First-principles data

Compound, Space group, Case, Method, Remark, Result
free pair of neutral boron and xenon atoms, -, "lowest-energy state found, separate α and β spatial orbitals", scalar-relativistic ωB97M-V, unlike r2SCAN's, N↑ − N↓ at 1.1 Å separation 1; N↑ − N↓ at 1.2 Å separation 1; N↑ − N↓ at 1.3 Å separation 1; N↑ − N↓ at 1.4 Å separation 1; N↑ − N↓ at 1.5 Å separation 1; N↑ − N↓ at 1.6 Å separation 1
gas-phase dissociation BMe3(AsH3) → BMe2(AsH3) + CH3, -, -, r²SCAN-D4//ωB97X-D3(BJ), not checked against measurements, D_0 3.57 eV
"tetragonal Hf₀.₅Zr₀.₅O₂:Ge (P42/nmc, Ge at 6.25% of cations)", -, "polar-phase (001) in-plane lattice, ε_∥ = -3%, this phase in its lowest-energy epitaxial orientation, single quasirandom Hf₁₅Zr₁₅Ge₂O₆₄ supercell", r²SCAN+rVV10, "this method missed its lab check; the tetragonal cell is distorted, and is tetragonal only on average", energy relative to the polar orthorhombic Pca2_1 film -31.3 meV per formula unit
3L WSe₂ (AbA-BcB-CaC), -, "sites labeled bottom to top, uppercase for anions and lowercase for cations", optB86b-vdW, not checked against measurements, E_v vs. top-surface vacuum level -5.147 eV; CBM energy referenced to the top-surface vacuum level -3.953 eV
reaction Ir(cyclo[CCH2CH2CHCHCH2CH2CH])(MeCp)* → Ir(MeCp)* + cyclo[CCH2CH2CHCHCH2CH2CH]* on Ir(111), -, -, RPBE//rev-vdW-DF2, "only an estimate, as no saddle converged", E_a from the adsorbed reactant 1.53 eV
O₂ adsorbed on the Al/Co-terminated CoAl(110) surface, -, -, r²SCAN+rVV10//rev-vdW-DF2, "the same calculation in rev-vdW-DF2 missed its lab check on binding energies; some starts fell apart, so it may be short-lived; the slab's lower magnetic state isn't used", "ΔG_ads (harmonic approximation, 200 °C, 10 Pa) -0.96 eV; ΔG_ads (harmonic approximation, 300 °C, 10 Pa) -0.71 eV; ΔG_ads (harmonic approximation, 400 °C, 10 Pa) -0.47 eV"
gas-phase release of a singly charged oxygen cation from NbO(NH₂)₂⁺ to form Nb(NH₂)₂, -, -, ωB97M-V//ωB97X-D3(BJ), not checked against measurements, dissociation energy at 0 K 14.48 eV
glassy InGaZnO₄, -, "Zn atom (bonded to 5 O; 3.89 Å from the defect) at an O vacancy holding one H (charge +1; as H on metal; the missing O was bonded to 1 In, 1 Ga and 2 Zn; nearest metals Zn at 2.1 Å, Ga at 2.1 Å, In at 2.1 Å, Zn at 2.3 Å and Zn at 3.3 Å)", HSE06 on r²SCAN geometries, such values missed their lab check; a learned potential made the glass, ⁶⁷Zn C_Q -17.3 MHz
thermal atomic layer deposition of NiSi₂ from Ni(CO)₄ followed by SiH₃N(CH₃)₂ on the Si-terminated NiSi₂(111) surface, -, "doses: 10 Pa for 2 s then 100 Pa for 10 s, with 5 s purges", a mean-field microkinetic model on r²SCAN+rVV10//rev-vdW-DF2 (worse than guessing on published processes), "this model missed its lab check; growth from the precursor alone may be false; the model has no sink for the precursor's carbon, so any that stays limits growth", "bottom of the ALD process temperature window, scan of 50–400 °C 250 °C"
"rearranged form of bare C54-TiSi2(001), after adsorbing 11.5 Cl per nm²", -, "removal of one surface atom as TiCl4(g), 1.57 nm² cell", r²SCAN+rVV10, "not checked against measurements; a rebuilt layer, which a real surface needn't reach; an upper bound", "lowest removal energy found among the sites, with any ligands supplied by the surface 0.59 eV"
free-standing (101) slab of monoclinic (P21/c) HfO₂ with 8 cation layers, -, unpassivated, r²SCAN+rVV10, the same calculation in HSE06 missed its lab check; the k-mesh can miss a band edge, ionisation energy I from bulk E_v (mean of top and bottom faces) 6.31 eV
the reactant complex of the gas-phase oxidative addition RhCl(PF3)2 + HI → RhHClI(PF3)2, -, singlet, r²SCAN-D4//ωB97X-D3(BJ), not checked against measurements, relative enthalpy at 298 K (vs. separated reactants) -75.5 kJ mol⁻¹
the gas-phase abstraction Mo(PhEt)2 + H → Mo(cyclo[C(CH2CH2)CHCHCHCHCH])(PhEt) + H2, -, PhEt: ethylbenzene, r²SCAN-D4//ωB97X-D3(BJ), the same calculation in ωB97M-V missed its lab check on activation energies, enthalpy of the doublet transition state relative to the separated reactants at 298 K 14.2 kJ mol⁻¹
N-site O impurity paired with one Al vacancy at the (213̄0) wall between 180° domains in wurtzite AlN, -, "IDB*-type boundary kinked every 2½ cells, advancing by displacement of its kinks, defect in the -2 charge state occupying (0.333, 0.667, 0) and (-0.333, 0.333, 0) of the non-polar parent structure's cell, 82 Å² of wall per defect", r²SCAN+rVV10, "not checked against measurements; uncorrected for its images' field, which can attract the wall", "E_a for domain-wall motion past the defect (overall, easy direction) 1.676 eV; E_a for domain-wall motion past the defect (overall, hard direction) 1.771 eV"
"HCOOH on the Si(100)-(2×1):Cl surface, one Cl on every dimer atom", -, "coverage 0.85 per nm², reacted: 1 of its O on 1 Si, its C on 1 Si, inserted into a surface bond, and in the surface 1 Si-Si bond opened", HSE06-D3//r²SCAN+rVV10, not checked against measurements; other products may be lower, "adsorption energy with surface reaction, referenced to the gas-phase molecule (exothermic negative) -0.23 eV"
SiO₂/4H-SiC(11̄00) stack, -, mean line of the regular Si atoms inside the 4H-SiC in a stack, r²SCAN ΔSCF on HSE06 geometries, one small model of the interface, "E_B(Si 2p) relative to E_VBM(4H-SiC), calibrated to one measured peak 99.60 eV"
"Si₀.₅Ge₀.₅(100)-(2×1), with one H on each dimer atom", -, "etch step (*Ge)2(*SiH)GeH + HF(g) → (*Ge)(*SiH)GeHF + *GeH (HF breaking the Ge-Ge back bond), 1.22 nm² surface cell", RPBE//r²SCAN+rVV10, not checked against measurements; one random arrangement of the alloy, E_ads before reaction (negative = bound) 0.05 eV; E(product) − E(separated reactants) 0.60 eV
step in which adsorbed Sc(CH₃)Br₂ and adsorbed H react to give adsorbed ScBr₂ and adsorbed CH₄ on Al/Sc-terminated Al₃Sc(111), -, -, harmonic transition-state theory on rev-vdW-DF2, "this method missed its lab check on barriers; the saddle is only one stage's, and another may be higher; DFT didn't follow the whole path", "log10 of the forward rate constant in site⁻¹ s⁻¹ at 200 °C and unit coverages 4.6; log10 of the forward rate constant in site⁻¹ s⁻¹ at 300 °C and unit coverages 6.1; log10 of the forward rate constant in site⁻¹ s⁻¹ at 400 °C and unit coverages 7.2; log10 k_b (s⁻¹ per site, unit coverages) at 300 °C 6.1"
interstitial H in non-crystalline In-Zn oxide of metal ratio In:Zn = 2:1, -, independent structural model 6 with 168 atoms, r²SCAN + transition-state theory, "a learned potential made the glass; the activation energy is too high, to judge by measurements", "activation energy for defect diffusion (charge +1, 100–400 °C) 1.00 eV; log10 of the pre-exponential factor of the diffusion coefficient in cm²/s, q = +1, from 100 to 400 °C -1.7"
gas-phase dissociative electron attachment e⁻ + ZrCl2(OMe) → ZrCl(OMe) + Cl⁻, -, -, ωB97M-V//ωB97X-D3(BJ), not checked against measurements; a ground state's spin is unsure, thermochemical onset at 0 K 1.83 eV
gas-phase reaction e + SiH₃OO → SiH₃O + O⁺ + 2e, -, parent molecule: silylperoxyl radical, r²SCAN-D4//ωB97X-D3(BJ), not checked against measurements, thermochemical onset at 0 K 16.39 eV
Al₂O₃, -, "Al recoil, corundum, CN = 6 (O), 190 atoms, 0 K, one run with E_PKA = 88.7 eV, direction [1 -0.1 -0.9 0.02], 42° off a PKA-to-ligand vector, impact parameter b = 0.5 Å to Al 2.8 Å ahead", DFT (r2SCAN), not checked against measurements, stored energy of the relaxed damage 7.36 eV
bare Cu(111) surface, -, "reaction [C4H9S]* + Ru(tmm)(CO)3 → [C4H9S]Ru(tmm)(CO)2* + CO (Ru(tmm)(CO)3 = tricarbonyl(trimethylenemethane)ruthenium) at a full inhibitor layer of butanethiol (bound by BuSH → C4H9S* + ½ H2; 6.1 per nm²), less one molecule per cell,, 1.48 nm² supercell", r²SCAN+rVV10, not checked against measurements, ΔE_rxn (separated reactants → adsorbed products) 1.28 eV; reaction energy from the separated reactants to the separated products 1.83 eV
organosilica glass (SiCOH) with Si:CH3 = 3:2 (model composition Si₂₇C₁₈O₄₅H₅₄), -, "reaction Si-CH3 + H2 → Si-H + CH4 of one molecule with one Si-CH3 bond, attack on Si bonded to 3 O and 1 C, cleaving one typical 1.83 Å bond to C that carries 3 H and 1 Si, at 109°, 110° and 113° to that bond", r²SCAN on r²SCAN+rVV10 geometries, the same calculation in r2SCAN+rVV10 missed its lab check on reaction energies; the glass is a bond-switching model, "reaction energy (relative to the gas-phase molecule and pristine glass, by-product in the gas phase, negative if exothermic) -0.16 eV"
gaseous Al(NH2)3, -, name: triamidoaluminium, binary-encounter-Bethe (BEB) theory on Hartree-Fock orbitals with an ωB97M-V threshold, not checked against measurements, total ionization cross section at an incident electron energy of 70 eV 10.8 Å²; total ionization cross section at an incident electron energy of 100 eV 10.5 Å²; total ionization cross section at an incident electron energy of 200 eV 8.32 Å²; total ionization cross section at an incident electron energy of 500 eV 4.88 Å²; total ionization cross section at an incident electron energy of 1000 eV 2.96 Å²
"Al,F-codoped polar orthorhombic Hf₀.₅Zr₀.₅O₂ (Pca2₁) with Al on 12.5% of cation sites and F on 6.25% of anion sites", -, "cell and ions relaxed to zero stress, single Hf₁₄Zr₁₄Al₄O₆₀F₄ SQS cell", r²SCAN+rVV10, a more distorted form of the stress-free polar phase is lower, average Bader charge per Al atom 2.60 e; average Bader charge per Hf atom 2.73 e; average Bader charge per Zr atom 2.69 e; average Bader charge per O atom -1.38 e; average Bader charge per F atom -0.85 e
4H-SiC (P63mc) doped with aluminum to 1.3×10²¹ cm⁻³ (2.78% of the silicon sites), -, "dopants: neutral and periodic, site: hexagonal, neighbors: 4 C, lattice: undoped r2SCAN, site symmetry: 3m, SOC: off", LAK on r²SCAN geometries, "not checked against measurements; another form is close in energy, and other methods may prefer it", "ΔE_C on doping, lowest sublevel of the split edge 0.052 eV; spectral weight of the lowest level formed by splitting of the conduction band edge E_c 91 %; conduction band edge shift ΔE_c on doping (second-lowest split level) 0.238 eV; spectral weight of the second-lowest sublevel of the split CBM 8 %"
hexagonal Li₂CuAs, "P6₃/mmc, #194", r2SCAN-relaxed structure, r²SCAN + Boltzmann transport with a constant mean free path, "this method missed its lab check; the bands' parts of the mean Hall coefficient nearly cancel, so unequal scattering could change even its sign; so anisotropic that a polycrystal's value can lie far from the mean", "295 K ordinary Hall coeff. (low field, B along a, − for electrons, + for holes) -33.7 ×10⁻¹⁰ m³/C; low-field ordinary Hall coeff. (295 K, B ∥ c, n-type negative) 53.3 ×10⁻¹⁰ m³/C; direction-averaged ordinary low-field Hall coefficient R_H at 295 K (negative for electrons) -4.72 ×10⁻¹⁰ m³/C"
gas-phase reaction Hf(CH3)2Cp2 + SiF(OSiH3)3 → Hf(CH3)Cp2F + Si(CH3)(OSiH3)3, -, second reactant: a molecular model of a fluoride; surface modeled: silica, transition-state theory with Eckart tunneling on ωB97M-V//ωB97X-D3(BJ), not checked against measurements, log10 k_HPL at 100 °C (k in cm³/molecule/s) -28.5; log10 k_HPL at 200 °C (k in cm³/molecule/s) -26.1; log10 k_HPL at 300 °C (k in cm³/molecule/s) -24.6; log10 k_HPL at 400 °C (k in cm³/molecule/s) -23.4
zinc-blende BN, -, "Cl_{N} center, in the q = +2 charge state", DFT-PBEsol, "from a small supercell, whose images affect the defect strongly", Cl self-force constant (same in all directions) 27.5 eV/Å²
F on O's site in amorphous In-Ga-Zn oxide (In:Ga:Zn = 2:1:2), -, "at an O site originally bonded to Ga at 1.80 Å, Zn at 1.96 Å, In at 2.10 Å, Fermi level at the conduction band minimum, against ½F2 and ½O2", DFT (r2SCAN), a learned potential made the glass; not checked against measurements; one site in one model, energy required to form the defect in charge state +1 -0.76 eV
InP, -, "Snᵢ center, lowest-energy state along the hop path", DFT-PBEsol, a rival form or path lies close; the same calculation in r2SCAN missed its lab check, "defect relaxation volume in charge state +2 at E_F = E_VBM 35.6 Å³; V_rel (q = +2, E_F = CBM) 61.3 Å³"